| formula | space group | case | theory | remark | result |
|---|---|---|---|---|---|
| IrZnGa(10-10) | P-62m | 8.2 Å slab | hybrid DFT (HSE06) | - | density of states within about 0.2 eV of the Fermi energy 0.298 states/eV per atom |
| Ti$_{3}$NbRu$_{4}$(1 1 0) | P4/mmm | 6.5 Å slab | r2SCAN+rVV10 | - | density of states within about 0.2 eV of the Fermi energy 0.713 states/eV per atom |
| Ti2NbRh3 | P4/mmm | (110) surface, 4.1 Å film | r2SCAN+SOC | - | density of states within about 0.2 eV of the Fermi energy 1.071 states/eV per atom |
| Hf$_{2}$GaN(10-10) | P6$_{3}$/mmc | 11.0 Å slab | DFT-PBEsol | - | density of states within about 0.2 eV of the Fermi energy 0.535 states/eV per atom |
| ordered W$_{0.75}$Mo$_{0.25}$C(1 0 0) | Imm2 | 7.2 Å slab | WC | doubtful | density of states within about 0.2 eV of the Fermi energy 0.370 states/eV per atom |
| SmNi2Sb2 (samarium nickel antimonide) | P4/nmm | - | hybrid DFT (HSE06) | not the ground state | density of states within about 0.2 eV of the Fermi energy 0.421 states/eV per atom; near-E$_{F}$ spin polarization 13.20 %; largest atomic spin magnetic moment 5.825 μ_B |
| Sr$_{2}$PdIn$_{2}$ | - | (001)-cut slab, film thickness ~11 Å, plane indexed on the ordered lattice, Sn replacing the outermost In atoms | TASK | - | density of states within about 0.2 eV of the Fermi energy 0.405 states/eV per atom |
| Nb$_{5}$Ni | - | (010)-cut slab, ~13 Å thick ({110} of the parent cubic lattice), outermost Nb replaced by Ta | DFT-PBEsol | - | density of states within about 0.2 eV of the Fermi energy 1.187 states/eV per atom |
| YZr$_{2}$N$_{3}$ | P-3m1 | - | hybrid DFT (HSE06) | - | density of states within about 0.2 eV of the Fermi energy 0.227 states/eV per atom |
| PdCuZnAl | - | (110)-cut slab, approximately 11 Å thick, with In on the outermost Al sites | DFT (LDA) | - | density of states within about 0.2 eV of the Fermi energy 0.325 states/eV per atom |
| LaPb | I4$_{1}$/amd | - | r2SCAN+SOC | - | density of states within about 0.2 eV of the Fermi energy 0.629 states/eV per atom; mean Fermi speed 4.398 10⁵ m/s |
| MgYPd | P-62m | - | r2SCAN+D3(BJ)-ATM | - | density of states within about 0.2 eV of the Fermi energy 0.751 states/eV per atom |
| MgSc$_{3}$Zn | - | (010)-cut slab, t$_{film}$ ≈ 10 Å, surface ∥ parent {001}_tet, Lu replacing the outermost Sc | DFT (r2SCAN) | - | density of states within about 0.2 eV of the Fermi energy 0.796 states/eV per atom |
| PtNi3Al4 | I4/mmm | - | HISS | - | density of states within about 0.2 eV of the Fermi energy 0.284 states/eV per atom |
| Zn2Ga2Al3 | C2/m | (100) surface, 17.1 Å film | DFT (r2SCAN) | - | density of states within about 0.2 eV of the Fermi energy 0.336 states/eV per atom |
| BaCuSi | P-6m2 | - | DFT (LDA) | - | density of states within about 0.2 eV of the Fermi energy 0.749 states/eV per atom; mean Fermi speed 3.854 10⁵ m/s |